Computed values

When LiNbO2 [R3m] is calculated with PBEsol, the formation energy per atom is -2.5 eV atom⁻¹.
When tetragonal CsRb₃S₂ [P-4m2] is calculated with PBEsol, the formation energy per atom is -1.0 eV atom⁻¹.
We ran LDA on cubic MgSiO₃ (magnesium metasilicate) [Pm-3m] and found that its formation energy per atom is -2.8 eV atom⁻¹. In the lab, MgSiO3 (enstatite, Pbca) shows a formation enthalpy of -1545.6 kJ/mol (298 K, assessed for consistency with phase equilibria).
When cubic Al₂CuLa [F-43m] is calculated with r²SCAN, the formation energy per atom is -0.2 eV atom⁻¹.